{"formula": "YCu4Ga", "sg": "Cmmm", "case": "(130) surface", "xc": "r²SCAN", "surface energy per unit area [J/m^2]": 1.57}
{"formula": "C2Cl9La5", "sg": "P-1, #2", "xc": "a learned potential, on slabs that it relaxed and DFT didn't", "area-weighted surface energy of the Wulff shape (MLIP-relaxed slabs, no DFT relaxation) [J/m^2]": 0.509, "fractional contribution of the dominant facet family to the Wulff surface area, using MLFF-relaxed rather than DFT-relaxed slabs [%]": 14, "flatness of the equilibrium crystal shape from slabs relaxed with a machine-learning potential rather than DFT": 1.16, "equilibrium morphology elongation (slabs optimised with an ML potential, not with DFT)": 1.22, "Wulff shape sphericity (MLIP-relaxed slabs, no DFT relaxation)": 0.93}